Simulation summary

Crystal; Space group; Case; Theory; Remark; Net spin moment of the cell [μB]; Largest spin moment on one atom [μB]
trigonal VMo₂WSe₈; P3m1; neutral Se interstitial, 36 atoms per supercell; HSE03; -; 3.097; 1.265
stannite ZnCu₂GeS₄; I4̄2m; Nb atom occupying a Ge lattice site, 1 out of 5; r2SCAN; -; 1; 0.646
Ga8TeSe5S2; P1; neutral Ga vacancy (site 3 of 8), 32-atom cell; N12; doubtful: the moment doesn't fit the electron count, so bands are partly filled on this k-mesh; 0.778; 0.164
tetragonal Al₅GaAs₆; P4̄m2; Ge atom occupying a Ga lattice site, 1 out of 4; TASK; doubtful; 0.126; 0.023